Task: estimate the vdW-DF result for FeIr₃ [No. 123].
Answer: average DOS within approximately ±0.4 eV of the Fermi level 1.061 states/eV per atom and largest local spin magnetic moment μ_spin 2.387 Bohr magnetons